Simulation summary

## ordered K0.75Rb0.25SrBi [I4mm]
PBEsol+D3(BJ) results
remark: doubtful
direction-averaged hole mass mh (harmonic mean): 1.140 m₀

## ordered Ba0.25Sr0.5Ca0.25O [Cmmm]
PBEsol+D3(BJ) results
direction-averaged hole mass mh (harmonic mean): 0.999 m₀
ω_max(Γ) of the simulation cell: 440.3 cm^-1
ΔH_mix relative to BaSr3O4 (Cmmm) and BaCa3O4 (Cmmm): -4.028 meV per atom

## LiSb3O4Br2 [Amm2]
PBEsol+D3 results
direction-averaged hole mass mh (harmonic mean): 0.705 m₀

## AsSCl [P3m1]
rev-vdW-DF2 results
direction-averaged hole mass mh (harmonic mean): 0.950 m₀
isotropic shear modulus μ (Hill approximation): 17.51 GPa
E_VRH: 44.18 GPa
elastic stiffness constant C11: 89.51 GPa
elastic stiffness constant C12: 29.41 GPa

## ZnCu2Br4 [P-42m]
DFT (PBEsol) results
direction-averaged hole mass mh (harmonic mean): 0.885 m₀
isotropic shear modulus μ (Hill approximation): 11.94 GPa
E_VRH: 31.38 GPa
elastic stiffness constant C11: 37.02 GPa
elastic stiffness constant C12: 21.52 GPa

## RbBaAs [P4/nmm]
MGGAC results
remark: doubtful
direction-averaged hole mass mh (harmonic mean): 1.974 m₀

## Ag2CaPbCl6 [R3]
DFT (PBEsol) results
remark: doubtful
direction-averaged hole mass mh (harmonic mean): 1.302 m₀

## Sr4Cl3FAt4 [I-42m]
rVV10 results
remark: doubtful
direction-averaged hole mass mh (harmonic mean): 0.777 m₀